DFT results

Q: What does HSE06 hybrid DFT give for pyrochlore Cd2Ru2O7?
A: The computed energy band gap is 1.49 eV.

Q: What does r2SCAN meta-GGA give for Ce3Cu4Ge4 (Immm)?
A: The computed energy band gap is 0.00 eV.

Q: What does HSE06 hybrid DFT give for Rb3Ba2PaO6 (C2/m)?
A: The computed energy band gap is 4.53 eV.

Task: estimate the HSE06 hybrid DFT result for C24H32N2NiO10 (P-1).
Answer: computed energy band gap 3.53 eV